Computed values

tetragonal Cs2FeF5 in P4/mmm, using the Rb2FeF5 cell parameters
functional: r2SCAN
largest on-site spin moment: 4.208 μB